Computed values

RbOH in Cmcm; LDA; mean electron mass: 0.39 m_e
tetragonal strontium lead zirconium oxide SrPbZr2O6 in P4/mmm, tetragonal, same cell size and shape as SrCaZr2O6; PBEsol (remark: doubtful); mean electron mass: 0.83 m_e
YNbO4 in P-4m2; PBEsol (remark: doubtful); mean electron mass: 0.60 m_e
monoclinic scandium gallium aluminum nitride Sc3Ga2AlN6 in Cm, monoclinic, at 4 gigapascals; r2SCAN (remark: doubtful); mean electron mass: 0.76 m_e